Calculated properties

crystal  case  method  remark  result
rearranged form of amorphous Si3N4 with F and NH  one impact of a neutral 25 eV Ne atom, incident along the normal, aimed at a point 0.1 Å from the highest Si atom, on a line that passes 0.69 Å from F 0.6 Å above the top and 0.10 Å from Si 0.8 Å below the top, slab at 0 K  PBEsol on r2SCAN geometries  not checked against measurements; one trajectory, not a mean; a learned potential made the glass  permanent energy change of the relaxed substrate and any sputtered or scattered species at rest, referenced to the unbombarded substrate and free projectile 3.75 eV
bare W(110) surface  one impact of a neutral 5 eV Cl atom, 0 K slab, normal-incidence trajectory whose line lies 0.87 Å from one W at the top and 0.84 Å from another W 2.1 Å under the top  RPBE on r2SCAN geometries  not checked against measurements; a longer run might end differently; one trajectory, not a mean  lasting ΔE: relaxed slab with Cl and whatever it lost, at rest, minus pristine slab and free Cl -3.59 eV
α-cristobalite SiO₂(101) with 4.9 single silanols per nm²  one impact of a neutral 50 eV Ar atom, incident along the surface normal, on a trajectory passing 0.60 Å from the H atom 0.1 Å above the top and 1.31 Å from the O atom 0.3 Å below the top, substrate at 0 K  PBEsol on r2SCAN geometries  not checked against measurements; a longer run might end differently; the slab is thin for this impact; one trajectory, not a mean  lasting ΔE: relaxed slab with Ar and whatever it lost, at rest, minus pristine slab and free Ar 6.25 eV
restructured form of amorphous Al₂O₃ with F  one impact of a neutral 35 eV Ar atom, incident along the surface normal, on a trajectory passing 1.32 Å from the F atom 0.7 Å above the top and 1.45 Å from the Al atom 0.5 Å below the top, substrate at 0 K  PBEsol on r2SCAN geometries  not checked against measurements; one trajectory, not a mean; a learned potential made the glass  permanent energy change of the relaxed substrate and any sputtered or scattered species at rest, referenced to the unbombarded substrate and free projectile 0.56 eV
bare Cu(111) surface  one impact of a neutral 75 eV Ar atom, incident perpendicular to a 0 K slab, targeted 0.1 Å from the uppermost Cu atom, undeflected path passing 0.10 Å from a top Cu atom and 1.36 Å from one 2.1 Å below the top  PBEsol on r2SCAN geometries  not checked against measurements; the pseudopotentials make the closest collision's repulsion too high; one trajectory, not a mean  permanent energy change of the relaxed substrate and any sputtered or scattered species at rest, referenced to the unbombarded substrate and free projectile 1.96 eV
p(2×2) asymmetric-dimer model of clean Si(100)  one impact of a neutral 50 eV Ar atom, incident at 75° from the normal, on a line that passes 1.56 Å from Si at the top and 1.55 Å from Si 0.7 Å below the top, slab at 0 K  PBEsol on r2SCAN geometries  not checked against measurements; one trajectory, not a mean; too near zero to tell its sign  permanent energy change of the relaxed substrate and any sputtered or scattered species at rest, referenced to the unbombarded substrate and free projectile 0.08 eV
monoclinic HfO₂(001) hydroxylated with 7.6 bridging OH/nm²  one impact of a neutral 25 eV Ar atom, incident along the normal, aimed at a point 0.1 Å from the highest Hf atom, on a line that passes 1.83 Å from O at the top and 1.78 Å from O 0.3 Å below the top, slab at 0 K  RPBE on r2SCAN geometries  not checked against measurements; one trajectory, not a mean; too near zero to tell its sign  permanent energy change of the relaxed substrate and any sputtered or scattered species at rest, referenced to the unbombarded substrate and free projectile -0.08 eV
chlorine-terminated Si₀.₅Ge₀.₅ (100) in the 2×1 reconstruction with singly capped dimer atoms  one impact of a neutral 25 eV Xe atom, polar angle 0°, aim 0.1 Å from highest Si, trajectory clearing Cl at 1.9 Å above the top by 0.64 Å and Si at the top by 0.10 Å, T_slab = 0 K  r2SCAN meta-GGA  not checked against measurements; one trajectory, not a mean  permanent energy change of the relaxed substrate and any sputtered or scattered species at rest, referenced to the unbombarded substrate and free projectile 5.82 eV
single free-standing layer of hexagonal BN  one impact of a neutral 5 eV F atom, incident along the normal, on a line that passes 0.71 Å from B at the top and 0.73 Å from N at the top, slab at 0 K  r2SCAN meta-GGA  not checked against measurements; one trajectory, not a mean  lasting ΔE: relaxed slab with F and whatever it lost, at rest, minus pristine slab and free F -1.40 eV
bare Mo(110) surface  one impact of a neutral 50 eV Ar atom, perpendicular incidence, impact site 0.1 Å from the centre of the largest hollow among the top atoms, path missing one top Mo by 1.56 Å and another top Mo by 1.72 Å, slab temperature 0 K  PBEsol on r2SCAN geometries  not checked against measurements; a longer run might end differently; one trajectory, not a mean  permanent energy change of the relaxed substrate and any sputtered or scattered species at rest, referenced to the unbombarded substrate and free projectile 3.05 eV